Calculated properties

crystal & symmetry & functional & result \\
\hline
Pd$_{7}$Pt$_{2}$ & P$\bar{3}$1m, no. 162 & r2SCAN meta-GGA & Pd 4d orbital occupancy per atom 9.2; centroid of the occupied Pd 4d PDOS (E$_{F}$ = 0) -2.67 eV; Pt 5d orbital occupancy per atom 8.9; centroid of the occupied Pt 5d PDOS (E$_{F}$ = 0) -3.12 eV \\
CoGa$_{2}$Y$_{2}$ & C2/m, no. 12 & r2SCAN meta-GGA & formation energy per atom -0.6 eV atom⁻¹ \\
Cl$_{6}$CsPbPu & P1, no. 1 & r2SCAN+rVV10 & net spin moment 0.6 Bohr magnetons per atom \\
GeMnS$_{3}$ & P2$_{1}$/c, no. 14 & r2SCAN+rVV10 & C44 12.0 GPa; C55 9.6 GPa; C66 12.8 GPa; C15 -1.0 GPa; C25 -1.0 GPa; C35 -6.2 GPa \\
La3AgN3 & P4/mmm & r2SCAN meta-GGA & imaginary part of the interband dielectric function at 0.5 eV 3.5; imaginary part of the interband dielectric function at 0.75 eV 6.5; imaginary part of the interband dielectric function at 1 eV 9.6; imaginary part of the interband dielectric function at 1.25 eV 7.2; imaginary part of the interband dielectric function at 1.5 eV 3.2; imaginary part of the interband dielectric function at 2 eV 4.0 \\
AgF$_{4}$Pd & C2/c, no. 15 & r2SCAN meta-GGA & calculated direct gap E$_{g}$^dir 0.84 eV \\
6H-perovskite Ba$_{3}$EuO$_{9}$Ru$_{2}$ & - & r2SCAN meta-GGA & mass density 6.71 g/cm^3 \\
C$_{22}$H$_{36}$N$_{2}$O$_{8}$S$_{2}$ & P$\bar{1}$, no. 2 & r2SCAN+rVV10 & formation energy per atom -0.3 eV atom⁻¹ \\